{"compound": "interstitial H near the Al2O3/As-terminated GaAs(001) interface", "system": "2.4 Å into the GaAs from interface 2, the lower As-terminated (001) face of GaAs against Al2O3, bonded to 1 As at charge +1, bonded to 1 Ga at charge -1", "method": "DFT (r2SCAN)", "remark": "one site in one model; one charge is only metastable; its depth differs with its charge; the same calculation in HSE06 missed its lab check", "transition level above valence band of GaAs (+1/0) [eV]": 1.82, "transition level above valence band of GaAs (0/-1) [eV]": -0.14}
{"compound": "vacancy on the Ga site near the interface of HfO2 and GaAs (110)", "system": "3.3 Å into the GaAs from interface 2, the lower (110) face of GaAs against HfO2, at a site bonded to 4 As", "method": "hybrid DFT (HSE06)", "remark": "one site in one model; the defect moves or rebonds away from this site; not converged with the cell's size; this method missed its lab check", "transition level above valence band of GaAs (+3/+1) [eV]": 0.12, "transition level below conduction band of GaAs (+3/+1) [eV]": 1.13, "transition level above valence band of amorphous HfO2 (+3/+1) [eV]": 3.26, "transition level below conduction band of amorphous HfO2 (+3/+1) [eV]": 2.30}
{"compound": "a P vacancy near the interface of pseudomorphic In0.5Ga0.5P on GaAs(001)", "system": "0.7 Å into the In0.5Ga0.5P from interface 1, at a site bonded to 3 Ga + 1 In", "method": "DFT (r2SCAN)", "remark": "one site in one model; one charge is only metastable; includes a wider rearrangement of the stack; not converged with the cell's size; the same calculation in HSE06 missed its lab check", "transition level above valence band of GaAs (-1/-3) [eV]": 0.99, "transition level above valence band of GaAs (-2/-3) [eV]": 1.00}